{"compound": "bare Ru(0001)", "system": "Cl atom (bonded to Si, and to Ru of the surface; one of 3 alike) of intact adsorbed SiCl4, coverage 0.99 per nm²", "method": "r²SCAN+rVV10", "remark": "at best metastable, as a reacted form is lower", "bond length Cl-Si [Å]": 2.04, "bond length Cl-Ru (to the surface) [Å]": 2.65, "height above the adsorbate-free surface's top heavy atom [Å]": 2.7}
{"compound": "bare Si(100), with buckled dimers (p(2×2))", "system": "Cl atom (bonded to Si of the surface; one of 2 alike) of reacted WOCl4 (split into Cl2OW (on Si) and 2 × Cl (on Si)), coverage 0.85 per nm²", "method": "r²SCAN+rVV10", "remark": "other products may be lower", "bond length Cl-Si (to the surface) [Å]": 2.07, "height above the adsorbate-free surface's top heavy atom [Å]": 1.6}
{"compound": "bare (010) surface of NiSi (space group Pnma, b < a and b < c)", "system": "Cl atom (bonded to Si of the surface) of reacted SiH2Cl2 (split into ClH2Si (on Ni and Si) and Cl (on Si)), coverage 0.89 per nm²", "method": "r²SCAN+rVV10", "remark": "the thin slab distorts; the surface is metastable, as it has a lower form; other products may be lower", "bond length Cl-Si (to the surface) [Å]": 2.11, "height above the adsorbate-free surface's top heavy atom [Å]": 2.0}
{"compound": "dried a-SiO2 with strained, exposed Si atoms and 1.4 free OH groups per nm²", "system": "Cl atom (in C3H7Cl2Si; bonded to Si; accepting an H bond from O; one of 2 alike) of reacted Si(nPr)Cl3 (split into C3H7Cl2Si (on O) and Cl (on Si)), coverage 0.69 per nm²", "method": "r²SCAN+rVV10", "remark": "one small patch, and a learned potential made the glass; the surface is metastable, as it has a lower form; other products may be lower", "bond length Cl-Si [Å]": 2.06, "hydrogen-bond length from H to its acceptor (accepted from O) [Å]": 2.49, "height above the adsorbate-free surface's top heavy atom [Å]": 1.2}
{"compound": "pristine (0001) facet of β-phase Si3N4", "system": "Cl atom (bonded to Si of the surface) of reacted SiMe3Cl (split into C3H8Si (on N and Si), H (on N) and Cl (on Si)), coverage 0.67 per nm²", "method": "r²SCAN+rVV10", "remark": "the surface is metastable, as it has a lower form; other products may be lower", "bond length Cl-Si (to the surface) [Å]": 2.03, "height above the adsorbate-free surface's top heavy atom [Å]": 1.4}